Computed values

Compound	Case	Method	Remark	Result
amorphous HfO₂ with 6.7 OH/nm²	reaction O-H* + Hf(NMe2)4 → O-Hf(NMe2)3* + HNMe2 (Hf(NMe2)4 = tetrakis(dimethylamido)hafnium) at a full inhibitor layer of octylphosphonic acid (bound by OctPO3H2 + OH* → PC8H17O3* + H* + H2O; 5.0 per nm²), cell footprint 1.19 nm², gas pressure set to 10 Pa	transition-state theory on optB88-vdW//r²SCAN+rVV10	not checked against measurements; from a constrained structure, not a true saddle; one patch of a glass that a learned potential made; the final products' energy is unknown; the reference layer relaxed to a lower form; with estimated vibrations	log10 of the net turnover frequency in s⁻¹ at 150 °C, neglecting competing reactions -190.6; log10 of the net turnover frequency in s⁻¹ at 250 °C, neglecting competing reactions -155.2; log10 of the net turnover frequency in s⁻¹ at 350 °C, neglecting competing reactions -131.2
bare W(110)	reaction MoF6 → MoF5* + F* at a full inhibitor layer of butylphosphonic acid (bound by BuPO3H2 → PC4H10O3* + ½ H2; 5.4 per nm²), 1.48 nm² cell, gas at 10 Pa	transition-state theory on optB88-vdW//r²SCAN+rVV10	not checked against measurements; each molecule is taken to wait as the bound ion; from a constrained structure, not a true saddle; the adsorbed precursor is ionized, so this holds only at about one per cell; the inhibitors move aside, over an unknown barrier; the product can fall back, so it assumes a further step that takes 1 s; the top may be a constrained point on the way into the layer; with estimated vibrations	log10 of the net turnover frequency in s⁻¹ at 250 °C, neglecting competing reactions -16.4; log10 of the net turnover frequency in s⁻¹ at 400 °C, neglecting competing reactions -13.0; log10 of the net turnover frequency in s⁻¹ at 550 °C, neglecting competing reactions -11.2
bare TiN(100)	reaction CCTBA → Co2(CO)6* + C6H10* (CCTBA = dicobalt hexacarbonyl tert-butylacetylene) at a full inhibitor layer of aniline (bound by aniline → C6H6N* + ½ H2; 4.5 per nm²), less one molecule per cell,, 1.78 nm² cell, gas at 10 Pa	transition-state theory on optB88-vdW//r²SCAN+rVV10	not checked against measurements; from a constrained structure, not a true saddle; its electronic state is in doubt; the final products' energy is unknown; the inhibitors move aside, over an unknown barrier; with estimated vibrations	log10 of the net turnover frequency in s⁻¹ at 150 °C, neglecting competing reactions -54.2; log10 of the net turnover frequency in s⁻¹ at 250 °C, neglecting competing reactions -44.2; log10 of the net turnover frequency in s⁻¹ at 350 °C, neglecting competing reactions -37.5
clean Cu(111)	reaction Al(iBu)3 → C12H26Al* + H* (by C-H scission; Al(iBu)3 = triisobutylaluminium) at a full inhibitor layer of aniline (bound by aniline → C6H6N* + ½ H2; 5.4 per nm²), less one molecule per cell,, cell footprint 1.48 nm², gas pressure set to 10 Pa	transition-state theory on optB88-vdW//r²SCAN+rVV10	not checked against measurements; assumes that the H is carried off; with estimated vibrations	log10 of the net turnover frequency in s⁻¹ at 150 °C, neglecting competing reactions -11.4; log10 of the net turnover frequency in s⁻¹ at 250 °C, neglecting competing reactions -9.7; log10 of the net turnover frequency in s⁻¹ at 350 °C, neglecting competing reactions -8.5
methylated amorphous SiO2 (a model of SiOCH), with 2.8 Si-CH3 and 1.4 OH per nm²	reaction O-H* + Ir(MeCp)(chd) → O-Ir(MeCp)(chd·H)* (Ir(MeCp)(chd) = (1,3-cyclohexadiene)(methylcyclopentadienyl)iridium), 1.45 nm² cell, gas at 10 Pa	transition-state theory on rev-vdW-DF2//r²SCAN+rVV10	this method missed its lab check on sticking probabilities; one patch of a glass that a learned potential made; the product can fall back, so it assumes a further step that takes 1 s; the slab may have a lower form	log10 of the net turnover frequency in s⁻¹ at 150 °C, neglecting competing reactions -11.6; log10 of the net turnover frequency in s⁻¹ at 250 °C, neglecting competing reactions -12.4; log10 of the net turnover frequency in s⁻¹ at 350 °C, neglecting competing reactions -12.9; log10 of the net turnover frequency in s⁻¹ at 450 °C, neglecting competing reactions -13.3
clean Ru(0001)	reaction RuO4 → RuO4* (between the inhibitors) at a full inhibitor layer of butanoic acid (bound by nPrCOOH → C4H7O2* + ½ H2; 6.3 per nm²), cell footprint 1.57 nm², gas pressure set to 10 Pa	transition-state theory on optB88-vdW//r²SCAN+rVV10	not checked against measurements; from a constrained structure, not a true saddle; the adsorbed precursor is ionized, so this holds only at about one per cell; the inhibitors move aside, over an unknown barrier; the top may be a constrained point on the way into the layer; with estimated vibrations	log10 of the net turnover frequency in s⁻¹ at 150 °C, neglecting competing reactions -21.4; log10 of the net turnover frequency in s⁻¹ at 250 °C, neglecting competing reactions -17.2; log10 of the net turnover frequency in s⁻¹ at 350 °C, neglecting competing reactions -14.3